DFT results

Compound & Space group & Case & Method & Remark & Result \\
\hline
Zn2Ga3InO8 & R-3m & - & DFT (PBEsol) & - & ε(0) 12 \\
hexagonal GaPdO$_{2}$ & P6$_{3}$/mmc, no. 194 & - & PBEsol+DMFT & - & maximum dynamically screened moment of a d shell in the paramagnetic state 0.064 Bohr magnetons; maximum short-time (τ = 0) d-shell moment 0.883 Bohr magnetons; QP mass enhancement 1.280 \\
trigonal LaKGeF$_{6}$ & P3, no. 143 & - & PET-MAD-S 1.6 (machine-learned potential) & - & heat of formation -3.4 eV atom⁻¹ \\
BaCaZnSb2 & Cmc21 & - & DFT (r2SCAN) & - & direction-averaged hole mass m$_{h}$ (harmonic mean) 0.322 m0 \\
VGeO4 & I-4 & -2% uniaxial strain along [001] & HISS & - & average volume per atom 18 A^3/atom \\
tetragonal AlGa$_{2}$PAs$_{2}$ & I$\bar{4}$m2, no. 119 & biaxial ε$_{∥}$ = -0.8%, (001) plane & DFT (r2SCAN) & - & lattice constant a 3.928 Å; c-axis length 16.90 Å; calculated density 4.423 g/cc; ⟨d$_{NN}$⟩ 2.407 Å; distance from arsenic to the closest atom in its first coordination shell 2.435 Å; maximum distance from As to its first-shell neighbors 2.438 Å \\
cubic Pb$_{5}$Sn$_{3}$Rh$_{4}$ & P$\bar{4}$3m, no. 215 & - & hybrid DFT (HSE06) & doubtful & mixing energy relative to RhSn$_{2}$ and RhPb$_{2}$ in the Fm$\bar{3}$m structure 21.21 meV per atom \\
trigonal Ga$_{6}$P$_{2}$AsSb$_{3}$ & P3m1, no. 156 & - & r2SCAN+rVV10 & - & heat of formation -0.3 eV atom⁻¹ \\
monoclinic Al$_{2}$GaInSb$_{3}$As & Cm, no. 8 & - & BEEF-vdW & - & modulus of rigidity (Hill average) 27.45 GPa; VRH Young's modulus 68.75 GPa; Poisson's ratio (Hill) 0.252; H$_{V}$ (empirical estimate) 4.146 GPa; v$_{L}$ (polycrystal) 4.215 km/s \\
orthorhombic CdSr$_{2}$Si & Amm2, no. 38 & in the Sr$_{2}$InSi lattice & WC & - & mean density of states in a window of roughly ±0.2 eV centred on E$_{F}$ 0.714 states/eV per atom; average v$_{F}$ 2.314 10⁵ m/s \\
tetragonal Zn$_{2}$RhV$_{5}$ & P$\bar{4}$m2, no. 115 & - & DFT (PBEsol) & - & bulk modulus B 197 GPa \\
orthorhombic PbGe$_{3}$Si & Imm2, no. 44 & -3% uniaxial strain parallel to [010] & r2SCAN+SOC & - & mean density of states in a window of roughly ±0.2 eV centred on E$_{F}$ 0.082 states/eV per atom \\